First-principles data

[OFR2] hexagonal NbSi2, helium interstitial (He_i) (remark: in a cell of 18 atoms): interstitial helium binding energy = -3.57 eV, relaxation volume of one He interstitial = 8.9 Å3
[DFT-r2SCAN] chalcopyrite MgSnP2: electronic dielectric permittivity εel (r2SCAN meta-GGA) = 8.08